Computed values

Al3As4In3P2 (No. 21), neutral As-on-Al antisite defect (next to 4 As), 24 atoms per supercell, pure elements as reference | TM (remark: doubtful: it includes the strain energy of another functional's geometry) | E_f: 2.4 eV
Ag4CaP2 (No. 136), neutral Ag-on-Ca antisite defect, 28 atoms per supercell, pure elements as reference | GGA-PBEsol | E_f: 3.8 eV
UNiGa5 (P4/mmm), neutral Ni-on-Ga antisite (12-fold site), 28-atom cell, from the pure elements | DFT-LDA (remark: not the ground state; doubtful: it includes the strain energy of another functional's geometry) | E_f: 0.6 eV
Al3C3Hf4Ta2 (No. 15), neutral C monovacancy (site 1 of 2), 24 atoms per supercell, pure elements as reference | GGA-PBEsol | E_f: 3.5 eV
Ge5Mo3Si3V (No. 6), neutral vanadium-on-Mo antisite defect (site 1 of 3), 24 atoms per supercell, pure elements as reference | r²SCAN | E_f: 0.3 eV
ordered Hf0.6Zr0.4S1.2Se0.8 (No. 156), neutral Hf monovacancy (next to 6 Se), 45 atoms per supercell, pure elements as reference | SCAN+rVV10 (remark: doubtful: it includes the strain energy of another functional's geometry) | E_f: 7.7 eV
Al3AsPSb (No. 21), neutral Sb monovacancy (site 2 of 2), 72 atoms per supercell, pure elements as reference | GGA-PBEsol | E_f: 1.9 eV
Sc5PdNi4 (P4/mmm), neutral Ni vacancy (site 2 of 2), 40-atom cell, from the pure elements | r²SCAN | E_f: 1.4 eV